Computed values

formula & symmetry & theory & result & lab value \\
\hline
Tl4BaV2O8 & I41/a & r2SCAN+rVV10 & ρ 7.18 g/cm³; energy relative to competing phases 40 meV/atom; atomization energy per atom 5.04 eV/atom & - \\
RbSbB6O12 & R-3c & r2SCAN+rVV10 & ρ 3.50 g/cm³; atomization energy per atom 6.22 eV/atom & - \\
PdAlO2 & P63/mmc & DFT (r2SCAN) & ρ 6.63 g/cm³; energy relative to competing phases -11 meV/atom; atomization energy per atom 5.57 eV/atom; N(EF) 0.11 per eV per atom & - \\
Li2ZrF6 & C2/c & DFT (r2SCAN) & ρ 3.78 g/cm³; energy relative to competing phases -12 meV/atom; atomization energy per atom 5.26 eV/atom & - \\
Cs2CaPbH6 & P4/mmm & DFT (r2SCAN) & ρ 4.31 g/cm³; energy relative to competing phases 111 meV/atom; atomization energy per atom 2.26 eV/atom & - \\
ZrI2 & Pmn21 & r2SCAN+rVV10 & ρ 5.94 g/cm³; atomization energy per atom 4.01 eV/atom & - \\
BiB3O6 & I-42d & DFT (r2SCAN) & ρ 5.52 g/cm³; energy relative to competing phases 64 meV/atom; atomization energy per atom 6.03 eV/atom & BiB3O6 (α, C2): density 5.033 g/cm³ (single crystal) \\
LiMgGa & P-3m1 & DFT (r2SCAN) & ρ 3.18 g/cm³; energy relative to competing phases 63 meV/atom; atomization energy per atom 2.24 eV/atom; N(EF) 0.24 per eV per atom & - \\
KBaInBr4 & Pnma & r2SCAN+rVV10 & ρ 4.07 g/cm³; energy relative to competing phases 56 meV/atom; atomization energy per atom 3.49 eV/atom & - \\
ZrTa2Tc2Ru & Cmmm & DFT (r2SCAN) & ρ 12.67 g/cm³; energy relative to competing phases 47 meV/atom; atomization energy per atom 7.32 eV/atom; N(EF) 0.23 per eV per atom & - \\
YbPdSn2 & Cmcm & DFT (r2SCAN) & ρ 9.48 g/cm³; energy relative to competing phases -2 meV/atom; atomization energy per atom 3.86 eV/atom; N(EF) 0.50 per eV per atom & - \\
LuInGaAl & Pmmm & DFT (r2SCAN) & ρ 8.06 g/cm³; energy relative to competing phases 52 meV/atom; atomization energy per atom 3.70 eV/atom; N(EF) 0.37 per eV per atom & - \\